First-principles data

alpha-quartz GeO2 (P3121, #152) by HSE06, of the electrons alone, at long wavelengths → birefringence 0.022, n 1.660; vs measured: size of the birefringence = 0.04 (hexagonal), refractive index = 1.735 (quartz)